DFT results

crystal  case  method  remark  result
amorphous In-Zn-O with In:Zn = 1:2  Zn atom (bonded to 4 O; 3.68 Å from the defect) at an O vacancy with one H 2.9 Å away (charge -1; as H on metal; the missing O was bonded to 1 In and 3 Zn; the metals nearest to the vacant site are Zn at 1.5 Å, Zn at 1.6 Å, Zn at 1.9 Å, In at 2.7 Å and In at 2.9 Å)  LAK on r2SCAN geometries  such values missed their lab check; a learned potential made the glass; metals trap two of the electrons, and in HSE06 such forms are almost never as stable as charge +1; the sign means little, as η is near 1  ⁶⁷Zn NMR quadrupolar coupling parameter C_Q -17.3 MHz
amorphous In-Zn-O with In:Zn = 1:1  Zn atom (bonded to 6 O at 2.05 to 2.25 Å), defect-free, quenched sample 6  r2SCAN with semicore states  such values missed their lab check; a learned potential made the glass  ⁶⁷Zn NMR quadrupolar coupling parameter C_Q -7.7 MHz
amorphous In-Zn-O with In:Zn = 1:3  Zn atom (bonded to 4 O at 1.87 to 2.09 Å), defect-free, quenched sample 6  r2SCAN with semicore states  such values missed their lab check; a learned potential made the glass  ⁶⁷Zn NMR quadrupolar coupling parameter C_Q -23.8 MHz
amorphous oxide with a metal composition of In:Ga:Zn = 1:1:4  Zn atom (bonded to 4 O at 1.90 to 2.02 Å), defect-free, quenched sample 5  r2SCAN with semicore states  such values missed their lab check; a learned potential made the glass  ⁶⁷Zn NMR quadrupolar coupling parameter C_Q 18.0 MHz
amorphous Ga-Zn-O with Ga:Zn = 1:5  Zn atom (bonded to 4 O at 1.91 to 2.06 Å), defect-free, quenched sample 5  LAK on r2SCAN geometries  such values missed their lab check; a learned potential made the glass  ⁶⁷Zn NMR quadrupolar coupling parameter C_Q -21.8 MHz
amorphous oxide with a metal composition of In:Ga:Zn = 2:1:2  Zn atom (bonded to 4 O; 3.28 Å from the defect) at an O vacancy with one H 3.5 Å away (charge -1; as H on metal; the missing O was bonded to 1 In, 1 Ga and 1 Zn; the metals nearest to the vacant site are Zn at 1.7 Å, In at 1.9 Å, In at 2.4 Å, Zn at 3.3 Å and In at 3.4 Å)  r2SCAN meta-GGA  such values missed their lab check; a learned potential made the glass; it may ionize in a larger cell; metals trap two of the electrons, and in HSE06 such forms are almost never as stable as charge +1  ⁶⁷Zn NMR quadrupolar coupling parameter C_Q -29.5 MHz; electric-field-gradient (EFG) asymmetry η 0.59
amorphous In-Zn-O with In:Zn = 1:5  Zn atom (with a share of the trapped electrons; neighbours O at 1.94 and 2.06 Å; nearest metal Zn at 2.43 Å; 2.04 Å from the defect) at interstitial H (charge -1; as a hydroxyl; nearest metals Zn at 2.0 Å, Zn at 2.3 Å, Zn at 2.5 Å, Zn at 2.5 Å and Zn at 2.8 Å)  r2SCAN meta-GGA  such values missed their lab check; a learned potential made the glass; it may ionize in a larger cell; metals trap two of the electrons, and in HSE06 such forms are almost never as stable as charge +1  ⁶⁷Zn NMR quadrupolar coupling parameter C_Q 40.7 MHz; electric-field-gradient (EFG) asymmetry η 0.81
amorphous oxide with a metal composition of In:Ga:Zn = 1:3:6  Zn atom (bonded to 4 O at 1.93 to 2.12 Å), defect-free, quenched sample 8  r2SCAN with semicore states  such values missed their lab check; a learned potential made the glass  ⁶⁷Zn NMR quadrupolar coupling parameter C_Q 20.6 MHz
amorphous Ga-Zn-O with Ga:Zn = 1:1  Zn atom (bonded to 4 O; 3.80 Å from the defect) at an O vacancy (charge 0; the missing O was bonded to 2 Ga and 1 Zn; nearest metals Ga at 1.7 Å, Zn at 1.9 Å, Ga at 2.9 Å, Ga at 3.0 Å and Ga at 3.6 Å)  LAK on r2SCAN geometries  such values missed their lab check; a learned potential made the glass; includes a lasting rearrangement of the glass  ⁶⁷Zn NMR quadrupolar coupling parameter C_Q 10.9 MHz
amorphous oxide with a metal composition of In:Ga:Zn = 2:1:3  Zn atom (bonded to 4 O; 3.81 Å from the defect) at two interstitial H from a split H2 (charge 0; as one H on metal and a hydroxyl; the metals nearest to either H are Zn at 1.7 Å, Zn at 1.8 Å, Zn at 2.2 Å, In at 2.6 Å and In at 2.8 Å)  HSE06 on r2SCAN geometries  such values missed their lab check; a learned potential made the glass  ⁶⁷Zn NMR quadrupolar coupling parameter C_Q 23.6 MHz
amorphous Ga-Zn-O with Ga:Zn = 1:2  Zn atom (bonded to 4 O; 4.00 Å from the defect) at an O vacancy holding two H (charge 0; as two H on metals; the missing O was bonded to 2 Ga and 1 Zn; nearest metals Zn at 1.7 Å, Ga at 2.3 Å, Ga at 2.3 Å, Zn at 3.4 Å and Ga at 3.4 Å)  LAK on r2SCAN geometries  such values missed their lab check; a learned potential made the glass  ⁶⁷Zn NMR quadrupolar coupling parameter C_Q 31.5 MHz
amorphous oxide with a metal composition of In:Ga:Zn = 1:2:1  Zn atom (bonded to 4 O at 1.91 to 1.97 Å), defect-free, quenched sample 6  r2SCAN with semicore states  such values missed their lab check; a learned potential made the glass; the sign means little, as η is near 1  ⁶⁷Zn NMR quadrupolar coupling parameter C_Q 15.8 MHz
amorphous In-Ga-Zn oxide (In:Ga:Zn = 2:3:1)  Zn atom (bonded to 5 O at 1.97 to 2.19 Å), defect-free, quenched sample 6  LAK on r2SCAN geometries  such values missed their lab check; a learned potential made the glass  ⁶⁷Zn NMR quadrupolar coupling parameter C_Q 14.8 MHz
amorphous oxide with a metal composition of In:Ga:Zn = 5:1:6  Zn atom (bonded to 4 O; 3.52 Å from the defect) at interstitial H (charge +1; as a hydroxyl; nearest metals Zn at 2.4 Å, Ga at 2.5 Å, In at 2.7 Å, In at 2.7 Å and In at 3.0 Å)  r2SCAN meta-GGA  such values missed their lab check; a learned potential made the glass; includes a lasting rearrangement of the glass  ⁶⁷Zn NMR quadrupolar coupling parameter C_Q 17.4 MHz; electric-field-gradient (EFG) asymmetry η 0.74
amorphous oxide with a metal composition of In:Ga:Zn = 3:1:1  Zn atom (bonded to 4 O; 3.97 Å from the defect) at interstitial H (charge -1; as H on metal; nearest metals In at 1.7 Å, Ga at 2.4 Å, Ga at 2.9 Å, In at 2.9 Å and In at 3.2 Å)  HSE06 on r2SCAN geometries  such values missed their lab check; a learned potential made the glass; usually not the lowest form at this charge; the sign means little, as η is near 1  ⁶⁷Zn NMR quadrupolar coupling parameter C_Q 15.5 MHz
amorphous In-Ga-Zn oxide (In:Ga:Zn = 4:1:1)  Zn atom (bonded to 4 O; 2.89 Å from the defect) at an O vacancy holding one H (charge -1; as H on metal; the missing O was bonded to 2 In, 1 Ga and 1 Zn; nearest metals In at 1.7 Å, Ga at 1.8 Å, Zn at 2.3 Å, In at 2.5 Å and Zn at 3.8 Å)  LAK on r2SCAN geometries  such values missed their lab check; a learned potential made the glass; metals trap two of the electrons, and in HSE06 such forms are almost never as stable as charge +1  ⁶⁷Zn NMR quadrupolar coupling parameter C_Q -23.5 MHz